formula  symmetry  theory  elastic constant (C11) [GPa]  elastic constant (C12) [GPa]  elastic constant (C13) [GPa]  elastic constant (C22) [GPa]  elastic constant (C23) [GPa]  elastic constant (C33) [GPa]
Hf2Al3  Fdd2  r²SCAN  259  56.3  56.2  225  80.4  231